Computed values

| Formula | System | Method | Remark | Result |
|---|---|---|---|---|
| hfac ligand transfer from SiHOC(CF3)(CHC(CF3)(O))* to the Ir(100) surface to give SiH* | hfac: hexafluoroacetylacetonate | harmonic transition-state theory on optB88-vdW//rev-vdW-DF2 | the same calculation in rev-vdW-DF2 missed its lab check on barriers | log10 of the forward rate constant in s⁻¹ (200 °C) 8.2; log10 of the forward rate constant in s⁻¹ (300 °C) 9.0; log10 of the forward rate constant in s⁻¹ (400 °C) 9.5; log10 of the backward rate constant in s⁻¹ (300 °C, per site at unit coverages) 3.8 |
| formation of NH2* and H* from NH3* on the Rh(211) slab with EtCp preadsorbed at a surface density of 1.7 nm⁻² | surface cell area 1.78 nm² | harmonic transition-state theory on rev-vdW-DF2 | this method missed its lab check on clean surfaces' barriers | log10 of the forward rate constant in s⁻¹ (200 °C) 4.0; log10 of the forward rate constant in s⁻¹ (300 °C) 5.4; log10 of the forward rate constant in s⁻¹ (400 °C) 6.4; log10 of the backward rate constant in s⁻¹ (300 °C, per site at unit coverages) 1.6 |
| AlH3I* → AlH3* + I* on Al/Cu-terminated θ-CuAl2(101) | - | harmonic transition-state theory on rev-vdW-DF2 | this method missed its lab check on barriers | log10 of the forward rate constant in s⁻¹ (200 °C) 10.4; log10 of the forward rate constant in s⁻¹ (300 °C) 10.7; log10 of the forward rate constant in s⁻¹ (400 °C) 11.0; log10 of the backward rate constant in s⁻¹ (300 °C, per site at unit coverages) 8.4 |
| step NiCl2* + Al* → AlCl* + NiCl* on NiAl(100) with Al termination | - | harmonic transition-state theory on r2SCAN+rVV10//rev-vdW-DF2 | the same calculation in rev-vdW-DF2 missed its lab check on barriers; the saddle is only one stage's, and another may be higher; DFT didn't follow the whole path | log10 of the forward rate constant in s⁻¹ (200 °C, per site at unit coverages) 5.0; log10 of the forward rate constant in s⁻¹ (300 °C, per site at unit coverages) 6.4; log10 of the forward rate constant in s⁻¹ (400 °C, per site at unit coverages) 7.4; log10 of the backward rate constant in s⁻¹ (300 °C, per site at unit coverages) 8.3 |
| the reaction NH3* + Br* → NH2* + HBr* on Mo(321) precovered with 6.3 Br per nm² | 1.11 nm² cell | harmonic transition-state theory on rev-vdW-DF2 | this method missed its lab check on clean surfaces' barriers; the layer rearranges into a higher form than its reference, and a lower one may exist | log10 of the forward rate constant in s⁻¹ (200 °C, per site at unit coverages) -3.7; log10 of the forward rate constant in s⁻¹ (300 °C, per site at unit coverages) -0.8; log10 of the forward rate constant in s⁻¹ (400 °C, per site at unit coverages) 1.2 |
| bond scission of adsorbed CH3NC(CH3)NCH that gives CH3NC(CH3)NC* and H* on cobalt (0001) | - | harmonic transition-state theory on RPBE//rev-vdW-DF2 | - | log10 of the forward rate constant in s⁻¹ (200 °C) -1.4; log10 of the forward rate constant in s⁻¹ (300 °C) 0.9; log10 of the forward rate constant in s⁻¹ (400 °C) 2.6; log10 of the backward rate constant in s⁻¹ (300 °C, per site at unit coverages) -3.1 |
| the reaction Al(CH3)3* → Al(CH3)2* + CH3* on Al/Ir-terminated IrAl(110) precovered with 7.8 Cl per nm² | 1.02 nm² cell | harmonic transition-state theory on optB88-vdW//rev-vdW-DF2 | the same calculation in rev-vdW-DF2 missed its lab check on clean surfaces' barriers; the layer rearranges into a higher form than its reference, and a lower one may exist; it may split as it lands; only an estimate, as no saddle converged | log10 of the forward rate constant in s⁻¹ (200 °C) 9.5; log10 of the forward rate constant in s⁻¹ (300 °C) 10.2; log10 of the forward rate constant in s⁻¹ (400 °C) 10.6 |
| step SiF3N(CH3)2* → N(CH3)2* + SiF3* on the tetragonal polymorph of MoSi2, (110) facet, Mo/Si-terminated | - | harmonic transition-state theory on rev-vdW-DF2 | this method missed its lab check on barriers; DFT didn't follow the whole path | log10 of the forward rate constant in s⁻¹ (200 °C) 8.0; log10 of the forward rate constant in s⁻¹ (300 °C) 8.7; log10 of the forward rate constant in s⁻¹ (400 °C) 9.2; log10 of the backward rate constant in s⁻¹ (300 °C, per site at unit coverages) 1.9; log10 of the reaction probability per collision from the gas (300 °C) -3.3 |